{"compound": "tetragonal PtCuZn₂", "space_group": "No. 139", "method": "r2SCAN", "plasma frequency ωp [eV]": 7.51, "rms Fermi velocity ⟨v_F²⟩^(1/2) [×10⁵ m/s]": 10.0, "figure of merit ρ0λ [×10⁻¹⁶ Ω m²]": 9.34, "smallest principal plasma frequency [eV]": 6.66, "ωp,max [eV]": 8.99, "resistivity scaling figure of merit ρλ for the best axis [×10⁻¹⁶ Ω m²]": 7.08}
{"compound": "tetragonal Ca₂Ni₄As₃P", "space_group": "No. 115", "method": "HSE06", "theoretical Eg [eV]": 0.00}